At the DFT (r2SCAN) level, an In atom (bonded to 5 O; 3.50 Å from the defect) at an O vacancy holding one H (charge +1; as H on metal; the missing O was bonded to 1 In, 1 Ga and 2 Zn; nearest metals Ga at 1.9 Å, Zn at 2.1 Å, Zn at 2.5 Å, In at 2.6 Å and Ga at 3.5 Å) in amorphous InGaZnO4 (cooled at 3 K/ps) (remark: such values missed their lab check, which had only other elements; a learned potential made the glass) shows a C_Q(¹¹⁵In) of 183 MHz and an asymmetry parameter η of the electric field gradient tensor of 0.26.